## a free-standing (010) film of 6 cation layers cut from polar orthorhombic (Pca21) Hf0.5Zr0.5O2, polar axis c, Hf and Zr in alternate planes, with 2 HF taken up on each face per 27 Å² cell
LDA on r2SCAN+rVV10 geometries results
remark: not checked against measurements; the bare film is only metastable
energy change from the bare film (per HF taken up, negative if favorable): -2.556 eV

## a-HfO2 with F coverage of 6.7 nm⁻², Cl atom (bonded to Zr, and to Hf of the surface; one of 2 alike) of intact adsorbed ZrCl4, surface coverage 0.84 nm⁻²
r2SCAN on r2SCAN+rVV10 geometries results
remark: one small patch, and a learned potential made the glass; the surface is metastable, as it has a lower form; a bond of the surface opens
Bader charge of Cl (ground state): -0.63 e
Bader charge of Cl (with the core hole, counting its charge): 0.07 e
adsorbate's gain of Bader electrons with the core hole (which overstates the charge transfer): 0.17
range of the initial-state Cl 2p3/2 shifts over the like atoms (highest less lowest): 0.23 eV

## monoclinic ZrO2 (space group P21/c), lanthanum–vacancy complex (La_Zr–V_O), charge 0, spin 1/2, on the O site with 3 Zr at a mean 2.09 Å, about C1 symmetry, nucleus: La with 7 O at 2.24 to 3.13 Å, part of the defect, 3.38 Å from the atom with the most spin
r2SCAN on HSE06 geometries results
net spin on the atom (in its Voronoi cell): 0.190 electrons

## polar orthorhombic (Pca21) ZrO2 with Na on 6.25% of the cation sites and compensating vacancies on 4.69% of the O sites, stress-free, one quasi-random Zr30Na2O61 cell
r2SCAN results
mean static permittivity (at fixed strain): 25.7
static permittivity along the long axis a (at fixed strain): 22.4
static permittivity along b (at fixed strain): 25.9
static permittivity along the polar axis c (at fixed strain): 28.7

## N at the Σ9 symmetric tilt GB in fcc Cu with boundary plane (114) and tilt axis [1-10], at interstitial sites, 3.69 atoms nm⁻² of solute
r2SCAN results
remark: a lower structure may exist
shortest N-Cu distance: 1.98 Å
Bader charge of the N solute: -1.12 e
expansion normal to the boundary, relative to the clean one: 0.29 Å

## amorphous Al2O3 with fluorine, reconstructed, recoil ejection of AlF from the surface, COM kick to AlF along the outward normal, 3 Al-O bonds to slab, group's Al at depth 1.40 Å from topmost atom, A_cell = 1.11 nm², T = 0 K
PBEsol on r2SCAN geometries results
remark: not checked against measurements; a learned potential made the glass
frozen-atom removal energy (to take neutral AlF far away with every atom frozen): 10.53 eV

## the reaction Ru(Me-amd)2(CO)2* → Ru(CH3NC(CH3)NCH2)(Me-amd)(CO)2* + H* on Al-terminated RuAl(100) precovered with 13.6 H per nm², 1.61 nm² cell, Me-amd: N,N'-dimethylacetamidinate
harmonic transition-state theory on RPBE//rev-vdW-DF2 results
remark: may be too fast, as any rise to the separated fragments isn't counted
log10 of the forward rate constant in s⁻¹ (200 °C): -2.1
log10 of the forward rate constant in s⁻¹ (300 °C): 0.2
log10 of the forward rate constant in s⁻¹ (400 °C): 1.9
log10 of the reaction probability per collision from the gas (300 °C, if the layer doesn't block it): -15.1

## amorphous indium zinc oxide with an atomic In:Zn ratio of 2:1, H atom (neighbours In at 1.92 Å (which has 5 O), In at 1.95 Å (4 O); nearest O at 2.67 and 2.70 Å) at an O vacancy holding one H (charge -1; as H on metal; the missing O was bonded to 3 In; nearest metals In at 1.7 Å, In at 1.9 Å, In at 2.2 Å, In at 3.3 Å and In at 3.7 Å)
r2SCAN results
remark: such values missed their lab check, which had only other elements; a learned potential made the glass; it may ionize in a larger cell; metals trap two of the electrons, and in HSE06 such forms are almost never as stable as charge +1
quadrupole coupling C_Q of ²H: -0.032 MHz
field-gradient asymmetry η: 0.86

## 4H-SiC(000-1):H (one H per top C atom) following adsorption of 3.1 HCl per square nanometre, reaction HCl(g) → HCl(surface, split or whole), surface area of 0.98 nm² per cell
RPBE//r2SCAN+rVV10 results
remark: r2SCAN+rVV10 missed its lab check on metals; a rebuilt layer, which a real surface needn't reach; on the hexagonally stacked one of this polytype's two terraces
mean reaction energy (from zero up to this coverage): -0.25 eV
mean reaction energy (from 2.0 per nm² up to this coverage): -0.64 eV

## underdense amorphous InGaZnO4 of density 4.75 g/cm³, O atom (neighbours Zn at 1.98 Å (which has 4 O), Zn at 1.99 Å (4 O), Zn at 2.02 Å (4 O), In at 2.07 Å (5 O)), pristine, quenched model 5, 1 eV broadening, energies calibrated against the measured ZnO peak
LAK with a full core hole on r2SCAN geometries results
remark: such values missed their lab check; a learned potential made the glass
onset of the O K-edge absorption (where the cross-section reaches 0.25 Mb): 531.98 eV
centroid of the O K-edge absorption (over 528 to 548 eV): 538.45 eV
peak energy of the O K-edge absorption (1st of 2 peaks): 534.0 eV
peak energy of the O K-edge absorption (2nd of 2 peaks): 541.6 eV

## solid Ru(C9H15N2Si)2(cod) (C9H15N2Si has SMILES Cc1cc[n-]c(=N[Si](C)(C)C)c1), C2/c molecular crystal with 4 formula units in the primitive unit cell
r2SCAN-D4//rev-vdW-DF2 results
remark: the same calculation in rev-vdW-DF2 missed its lab check on differences between like compounds
static sublimation energy (no vibrations): 148.5 kJ/mol
sublimation enthalpy at 298 K (estimated as the static energy minus 2RT): 143.6 kJ/mol
D4 dispersion part of the static sublimation energy: 110.8 kJ/mol

## near-interface V_O, SiO2 on Si-strained Si0.75Ge0.25(001), 0.9 Å into the Si0.75Ge0.25 from interface 1, total charge 0, reaction: among the atoms of Si-Si + NH3, a step that breaks N-H and forms Si-H
r2SCAN results
remark: one path at one site in one model; not checked against measurements
energy of the initial state relative to the neutral site alone and NH3 in the gas: -0.31 eV
energy of the final state relative to the neutral site alone and NH3 in the gas: -0.72 eV

## GaN, boron–lithium complex (B_Ga–Li_Ga), net magnetization 1 μB (q = +1), 0 μB (q = 0), metastable geometry for q = +1
HISS results
remark: the same atoms are lower as another defect
mass-weighted displacement ΔQ between the charge states (+1/0): 1.91 amu^½ Å
largest displacement of an atom between the charge states (+1/0): 0.23 Å

## amorphous 1:4:1 indium-gallium-zinc oxide, O atom (bonded to 1 In, 2 Ga and 1 Zn; to 1 In, 1 Ga and 1 Zn without the defect; 2.89 Å from the defect) at an O vacancy holding one H (charge -1; as H on metal; the missing O was bonded to 1 In, 1 Ga and 2 Zn; nearest metals Zn at 1.9 Å, Zn at 2.0 Å, Ga at 2.2 Å, In at 2.2 Å and Ga at 3.4 Å)
r2SCAN results
remark: not checked against measurements; a learned potential made the glass; metals trap two of the electrons, and in HSE06 such forms are almost never as stable as charge +1; includes a lasting rearrangement of the glass; without the cell's charged background, about 0.2 eV higher per unit of positive charge; with the core hole its sign may differ
initial-state O 1s binding-energy shift (relative to its element's mean in the defect-free film): -0.08 eV
initial-state O 1s binding-energy shift (relative to the same atom without the defect): 0.27 eV

## gaseous SiH2(OEt)2, name: diethoxysilane
G0W0@ωB97X-D3(BJ)//ωB97X-D3(BJ) results
binding energy of occupied level 7 (counted from the highest, with levels of like energy grouped): 13.8 eV
binding energy of occupied level 8 (counted from the highest, with levels of like energy grouped): 14.5 eV
binding energy of occupied level 9 (counted from the highest, with levels of like energy grouped): 14.9 eV
binding energy of occupied level 10 (counted from the highest, with levels of like energy grouped): 15.1 eV
binding energy of occupied level 11 (counted from the highest, with levels of like energy grouped): 16.1 eV
binding energy of occupied level 12 (counted from the highest, with levels of like energy grouped): 16.6 eV

## bare (0001)-oriented Ru, band of the rock of CH3 bonded to N (mixed with the antisymmetric N-C stretch of CH3 bonded to N; the 3rd highest in wavenumber of 3 such; 2 modes per cell) at the reacting site before the step NMe2* → NMe* + CH3* (earlier: NMe2 is adsorbed alone), in-plane cell area of 1.0 nm²
rev-vdW-DF2 results
remark: such values missed their lab check in r2SCAN+rVV10
harmonic wavenumber (intensity-weighted mean): 1021 cm-1